DFT results

Within MACE-MPA-0 (machine-learned potential), Ti4Nb2CN5 (space group P-3m1) is found to have a wavenumber of the lowest-lying optical phonon at the Brillouin zone centre (negative if imaginary) of 89.14 cm^-1.
w-boron nitride was studied in LDA, where its energy difference ΔE with respect to the P63/mmc phase equals -48.09 meV atom⁻¹.